Simulation summary

Q: What does PBEsol give for Al4Sb3P (Amm2) (Ima2 order)?
A: The total energy with respect to the P$\bar{4}$3m-ordered phase is 9.590 meV/atom.

Q: What does r2SCAN give for ordered Al$_{0.75}$In$_{0.25}$N (P$\bar{4}$3m, #215) (P-42m order)?
A: The total energy with respect to the P$\bar{4}$3m-ordered phase is 0.000 meV/atom.